{"compound": "ZnAl2PbO6", "space_group": "P-6m2", "method": "r2SCAN", "heat of formation [eV atom⁻¹]": -1.63}
{"compound": "tetragonal Hf₂VRh", "space_group": "I4₁/amd, No. 141", "method": "PBEsol", "heat of formation [eV atom⁻¹]": -0.41}
{"compound": "monoclinic CrMoCN", "space_group": "Cm, No. 8", "method": "MACE-MPA-0 (machine-learned potential)", "heat of formation [eV atom⁻¹]": -0.20}
{"compound": "trigonal CdZrCSe", "space_group": "P3m1, No. 156", "method": "PET-OMAD-S+D3(BJ) (machine-learned potential)", "heat of formation [eV atom⁻¹]": 0.23}
{"compound": "Mn6MgInC2", "space_group": "Fm-3m", "system": "spins ferromagnetic", "method": "PBEsol", "heat of formation [eV atom⁻¹]": -0.02}
{"compound": "orthorhombic Ga₂B₂N₃P", "space_group": "Pmm2, No. 25", "method": "PBE+D3(BJ)", "heat of formation [eV atom⁻¹]": -0.27}
{"compound": "tetragonal CaTiO₂Te", "space_group": "P4/mmm, No. 123", "method": "LDA", "heat of formation [eV atom⁻¹]": -2.14}
{"compound": "trigonal SnMo₂ReS₈", "space_group": "P3m1, No. 156", "method": "LDA", "remark": "doubtful: it includes the strain energy of another functional's geometry", "heat of formation [eV atom⁻¹]": -0.79}
{"compound": "Ba2TiSnO6", "space_group": "Fm-3m", "method": "PBE", "heat of formation [eV atom⁻¹]": -2.64}
{"compound": "tetragonal PbAs₂Ta₂O₉", "space_group": "I4/mmm, No. 139", "method": "MACE-MPA-0 (machine-learned potential)", "heat of formation [eV atom⁻¹]": -2.05}
{"compound": "monoclinic Sn₂InAl₃O₈", "space_group": "Cm, No. 8", "method": "SevenNet-0 (machine-learned potential)", "heat of formation [eV atom⁻¹]": -2.16}
{"compound": "W4Hf3Si5", "space_group": "Cm", "method": "PET-MAD-S 1.6 (machine-learned potential)", "heat of formation [eV atom⁻¹]": -0.06}
{"compound": "LiNbF6", "space_group": "R-3", "method": "PW91", "heat of formation [eV atom⁻¹]": -3.21}
{"compound": "cubic TiTa", "space_group": "Pm3̄m, No. 221", "method": "PBEsol", "heat of formation [eV atom⁻¹]": 0.11}
{"compound": "LuGa2AlO6", "space_group": "Cm", "method": "PBEsol+D3(BJ)", "heat of formation [eV atom⁻¹]": -2.71}
{"compound": "orthorhombic Ga₃PSb₂", "space_group": "C222₁, No. 20", "method": "MACE-MPA-0 (machine-learned potential)", "heat of formation [eV atom⁻¹]": -0.23}
{"compound": "orthorhombic YAlO₃", "space_group": "Imma, No. 74", "measured": "YAlO3 (perovskite, Pnma): formation enthalpy = -1813.4 kJ/mol (298 K)", "method": "MACE-MPA-0 (machine-learned potential)", "heat of formation [eV atom⁻¹]": -3.43}
{"compound": "trigonal AgNiSn₂", "space_group": "P3̄m1, No. 164", "method": "PBE", "heat of formation [eV atom⁻¹]": -0.11}
{"compound": "rhombohedral YTlO₃", "space_group": "R32, No. 155", "method": "LDA", "heat of formation [eV atom⁻¹]": -2.53}
{"compound": "tetragonal Ga₂InC₂", "space_group": "I4/mmm, No. 139", "method": "MACE-MPA-0 (machine-learned potential)", "heat of formation [eV atom⁻¹]": 0.87}
{"compound": "hexagonal WSnS₄", "space_group": "P6̄m2, No. 187", "method": "PBE+D3(BJ)", "heat of formation [eV atom⁻¹]": -0.48}
{"compound": "Pt4P7Sb", "space_group": "R3", "method": "PBEsol", "heat of formation [eV atom⁻¹]": -0.67}
{"compound": "hexagonal SnHgS₂", "space_group": "P6̄m2, No. 187", "method": "rev-vdW-DF2", "heat of formation [eV atom⁻¹]": -0.15}
{"compound": "B2NAs", "space_group": "R3m", "method": "LDA", "heat of formation [eV atom⁻¹]": -0.17}
{"compound": "hexagonal BaCaV₂O₆", "space_group": "P6̄m2, No. 187", "method": "r2SCAN", "remark": "doubtful: it includes the strain energy of another functional's geometry", "heat of formation [eV atom⁻¹]": -2.80}
{"compound": "Pb3ZrTi2O9", "space_group": "P4mm", "method": "PBE", "heat of formation [eV atom⁻¹]": -2.35}
{"compound": "monoclinic In₄As₂NSb", "space_group": "Pm, No. 6", "method": "PBE", "heat of formation [eV atom⁻¹]": 0.01}
{"compound": "GeSnSe₄", "system": "2D form", "method": "WC", "heat of formation [eV atom⁻¹]": -0.24}
{"compound": "monoclinic Sn₂TiGeS₄Se₄", "space_group": "C2, No. 5", "method": "r2SCAN", "heat of formation [eV atom⁻¹]": -0.57}
{"compound": "As8Te9", "space_group": "R-3m", "method": "PBE+D3(BJ)", "heat of formation [eV atom⁻¹]": 0.00}
{"compound": "orthorhombic ThCr₂B₆", "space_group": "Immm, No. 71", "method": "PBEsol", "heat of formation [eV atom⁻¹]": -0.65}
{"compound": "monoclinic InGaAlP₃", "space_group": "Cm, No. 8", "method": "MACE-MPA-0 (machine-learned potential)", "heat of formation [eV atom⁻¹]": -0.41}